DFT (PBEsol) gives Ba₂SrSi₆ in P-3m1, no. 164 (+0.75% isotropic strain within the (10-10) plane) a cell parameter along the c axis of 15.55 Å, a density of 4.037 g/cc, an average nearest-neighbor distance of 2.688 Å, a shortest bond length from Sr to its first coordination sphere of 3.155 Å, a maximum first-shell bond length around strontium of 3.160 Å and an out-of-plane strain ε⊥ for the (10-10) orientation of -0.506 %.
PBE0@PBE predicts that Pb₄Nb₂O₉ in P-3m1, no. 164 (external pressure of 4 GPa) has a calculated band gap of 3.84 eV.
DFT (PBE) gives Sc₂InGaO₆ in P-3m1, no. 164 (-1.5% strain applied along the [11-20] axis) a lattice parameter along the a axis of 3.422 Å, a cell parameter along the c axis of 12.60 Å, a density of 4.882 g/cc, an average nearest-neighbor distance of 2.078 Å, a shortest bond length from In to its first coordination sphere of 2.227 Å and a maximum first-shell bond length around indium of 2.261 Å.
PET-OMat-S (machine-learned potential) gives AgCu₅Al₂ in R-3m, no. 166 an elastic stiffness c44 of 31.38 GPa, a Poisson's ratio (Hill) of 0.386, a longitudinal wave speed cL in a polycrystal of 4.693 km/s, a polycrystalline shear wave velocity of 2.022 km/s and a θD from the mean sound velocity of 287.6 K.
DFT-LDA gives RbAu in Pm-3m (on the lattice of CsAu) a bulk modulus of 13 GPa.
r2SCAN meta-GGA predicts that ruthenium diarsenide in Pnnm, no. 58 (in the RuP₂ lattice) has a lowest ω_opt(Γ) (< 0 if imaginary) of 145.4 cm^-1.
SevenNet-0 (machine-learned potential) predicts that Hf2ZrNbN4 in P2/m (+1.2% biaxial strain in the (001) plane) has an atomic volume of 11.8 Å³/atom.
vdW-DF-cx gives InS in C2/m a lowest ω_opt(Γ) (< 0 if imaginary) of 39.64 cm^-1.
Measurements on unstrained GaN (zincblende, F-43m) find a static permittivity of 9.3. DFT (PBE) gives zinc-blende GaN in F-43m (+0.75% biaxial strain in the (001) plane) an ε(0) of 11.1.
DFT (PBE) predicts that Fe₅CoNi₄ in C2/m, no. 12 has a formation energy per atom of -0.04 eV atom⁻¹.
MACE-MPA-0 (machine-learned potential) predicts that PbSi2C3 in P3m1 has a formation energy per atom of 0.45 eV atom⁻¹.
r2SCAN meta-GGA gives Mn₂Co in Fmmm, no. 69 (remark: doubtful: it includes the strain energy of another functional's geometry) a formation energy per atom of 0.29 eV atom⁻¹.
DFT (PBE) gives LiMn₂O₃ in C2/c, no. 15 (remark: not the ground state; doubtful: it includes the strain energy of another functional's geometry) a formation energy per atom of -1.65 eV atom⁻¹.
DFT (PBEsol) gives PZT 50/50 in P4mm, no. 99 a formation energy per atom of -2.46 eV atom⁻¹.
MACE-MPA-0 (machine-learned potential) gives half-Heusler LiAlGe a longitudinal wave speed cL in a polycrystal of 5.548 km/s, a polycrystalline shear wave velocity of 3.164 km/s and a θD from the mean sound velocity of 399.9 K.
DFT (PBE) gives PtAg in R-3m, no. 166 (in the PtCu lattice) a calculated band gap of 0.00 eV.
DFT (PBEsol) gives TaNbCN in R3m (+1% biaxial strain in the (0001) plane) a lattice parameter along the a axis of 3.156 Å, a cell parameter along the c axis of 15.25 Å, a density of 11.35 g/cc, an average nearest-neighbor distance of 2.189 Å, a shortest bond length from Ta to its first coordination sphere of 2.163 Å and a maximum first-shell bond length around tantalum of 2.252 Å.
rSCAN gives dihafnium nitride in P4₂/mnm, no. 136 a DOS within ~0.2 eV of EF of 0.386 states/eV per atom.
r2SCAN meta-GGA predicts that YSc₄GaN₆ in Cm, no. 8 has an atomic volume of 11.8 Å³/atom.
DFT (PBEsol) predicts that Ga3P2As in P3m1 has an atomic volume of 20.9 Å³/atom.
GLLB-SC predicts that ScCu2InO4 in C2/m (-2% biaxial strain in the (001) plane) (remark: doubtful) has an orientationally averaged effective hole mass (harmonic average) of 2.834 m0.
DFT (PBE) gives MnCoNi₂ in F-43m, no. 216 (in the PdCoNi₂ lattice) an average nearest-neighbor distance of 2.520 Å and a mean distance between the manganese site and the 8 closest atoms of 2.520 Å.
PBE+D3(BJ) predicts that zirconium diselenide in P-3m1, no. 164 has an elastic stiffness c44 of 15.36 GPa and a Poisson's ratio (Hill) of 0.196.
DFT (PBEsol) gives SnWO₅ in Pmc2₁, no. 26 (+1% strain applied along the [001] axis) an atomic volume of 16.1 Å³/atom.
SevenNet-0 (machine-learned potential) gives AlNbO4 in Pbcn (-2.4% biaxial strain in the (001) plane) an atomic volume of 10.1 Å³/atom.
DFT (PBEsol) predicts that Sn2Si3CGe4 in R3m (at 4 GPa) has a dilatation ΔV/V of -4.915 %.
DFT (PBEsol) predicts that PbSrHfZrO₆ in F-43m, no. 216 has a lowest ω_opt(Γ) (< 0 if imaginary) of -176.8 cm^-1.
r2SCAN meta-GGA predicts that MgZnGe₂O₆ in R3, no. 146 has a bulk modulus of 189 GPa.
r²SCAN+D3(BJ) predicts that GaAlSb₂ in Pmc2₁, no. 26 has an electron effective mass of 0.15 m0.
DFT-LDA predicts that Zr₅CuPb₃ in P6₃/mcm, no. 193 has a DOS within ~0.4 eV of EF of 0.793 states/eV per atom.
As measured, unstrained GaP0.5As0.5 (alloy, F-43m) has a band gap of 2.05 eV. PBE0 predicts that CuAu-ordered Ga₂AsP (in the Al₂AsP lattice) has a calculated band gap of 2.43 eV.
revPBE gives TiSiC₂ in P3m1, no. 156 (+1.6% isotropic strain within the (11-20) plane) (remark: doubtful: the k-points may have missed a band edge, or a crossing of bands) a calculated direct band gap of 1.142 eV.